InSbS in #12, Te incorporated on the S sublattice (Te_S), 1 out of 12
functional: r2SCAN+D3(BJ)-ATM
substitution energy E_sub: 0.68 eV

Sr2SnO4 (distrontium stannate) in #64, Lu incorporated on the Sr sublattice (Lu_Sr), 1 out of 8
functional: r2SCAN+D3(BJ)
substitution energy E_sub: 0.79 eV